First-principles data

Hf₂Ta₅C₇ (R3̄m, no. 166)
functional: MACE-MPA-0 (machine-learned potential)
C44: 246.1 GPa
ν_H: 0.239

ZrSnSiGeO₈ (I4̄m2, no. 119)
functional: SevenNet-0 (machine-learned potential)
C44: 69.24 GPa
maximum zone-centre vibrational frequency of the computational cell: 924.0 1/cm
Sn₂SiGeO₈–Zr₂SiGeO₈ mixing energy (I4̄m2 endmembers as reference): 8.067 meV/atom
ν_H: 0.314
isotropic aggregate V_P: 7.510 km s⁻¹
S-wave velocity of the polycrystalline material: 3.910 km s⁻¹

V₈Au (I4/mmm, no. 139)
functional: MACE-MPA-0 (machine-learned potential)
C44: 45.04 GPa
ν_H: 0.366
isotropic aggregate V_P: 5.388 km s⁻¹
S-wave velocity of the polycrystalline material: 2.477 km s⁻¹
Debye characteristic temperature from elastic data: 346.3 K

AgCu₂PSe₄ (I4̄2m, no. 121)
functional: GGA-PBEsol
C44: 25.26 GPa
ν_H: 0.366
isotropic aggregate V_P: 4.142 km s⁻¹
S-wave velocity of the polycrystalline material: 1.906 km s⁻¹
Debye characteristic temperature from elastic data: 230.8 K